Formula, Space group, Method, Remark, Result
As24Ge16MnP8Zn15, No. 1, r2SCAN, -, volume 21.9 Å³/atom
GeNiZr, No. 189, r2SCAN, -, bulk modulus B 160 GPa
Br2O2Sn3, No. 63, r²SCAN+rVV10, -, net magnetization 0.00 Bohr magnetons per atom
AlSc7, No. 164, r2SCAN, -, D_calc 3.04 g/cm3; decomposition energy ΔE_d (compound minus competing phases) 37 meV/atom; cohesive energy per atom 4.08 eV per atom; total DOS at the Fermi energy 0.77 per eV per atom
EuGe15SiTe31, P1, r²SCAN+rVV10, the magnetic order is undecided, net magnetization 0.15 Bohr magnetons per atom
BeO9Si4, No. 37, r2SCAN, -, decomposition energy ΔE_d (compound minus competing phases) 34 meV/atom
V2O5, P42/mbc, r2SCAN, -, stabilization energy due to electron self-trapping 0.15 eV; self-trapped electron level depth 0.64 eV
Al2Cs2Ge2Ir8MgSc3, No. 139, r²SCAN+rVV10, -, calculated E_gap 0.00 eV
F3O3TcZn, No. 146, HSE06, -, calculated direct gap E_g^dir 4.18 eV; calculated SOC-corrected band gap 3.89 eV
Ca2PaRu2, I4/mmm, r2SCAN, -, net magnetization 0.00 Bohr magnetons per atom
Mg4NiO5, No. 40, r²SCAN+U, -, largest atom-resolved magnetic moment 1.68 μ_B; min(E_non-FM) − E_FM -28 meV per magnetic atom
O6Sn2Ti, No. 60, HSE06, -, calculated E_gap 4.41 eV